Calculated properties

With DFT (r2SCAN), we obtain for Ag3Al4 (#44) a minimum Ag–Al interatomic distance of 2.73 Å and an Al–Al nearest-neighbor distance of 2.79 Å.
Calculations on MgSb2F8 (#12) with r2SCAN+rVV10 yield a minimum Mg–F interatomic distance of 1.90 Å and a minimum Sb–F interatomic distance of 2.03 Å.
Calculations on K2Li14Pb3O14 (#71) with DFT (r2SCAN) yield a minimum Li–O interatomic distance of 1.87 Å, a minimum Pb–O interatomic distance of 2.13 Å and a minimum K–O interatomic distance of 3.00 Å.
Calculations on CaYbAg2Bi2 (#156) with r2SCAN+rVV10 yield a minimum Ag–Bi interatomic distance of 2.88 Å, a minimum Yb–Ag interatomic distance of 3.11 Å and a minimum Ca–Ag interatomic distance of 3.12 Å.
Calculations on Na3Pu3SbSe8 (#166) with r2SCAN+rVV10 yield a minimum Sb–Se interatomic distance of 2.85 Å, a minimum Pu–Se interatomic distance of 2.88 Å and a minimum Na–Se interatomic distance of 2.99 Å.
Calculations on Y4AsPS2 (P2/m) with DFT (r2SCAN) yield a minimum Y–P interatomic distance of 2.78 Å, a minimum Y–S interatomic distance of 2.82 Å and a minimum Y–As interatomic distance of 2.83 Å.
Calculations on HfCoZn11 (C2/m) with DFT (r2SCAN) yield a minimum Co–Zn interatomic distance of 2.47 Å, a Zn–Zn nearest-neighbor distance of 2.48 Å and a minimum Hf–Zn interatomic distance of 2.99 Å.
With DFT (r2SCAN), we obtain for MnPd4Pt (#10) a minimum Mn–Pd interatomic distance of 2.72 Å and a minimum Pd–Pt interatomic distance of 2.73 Å.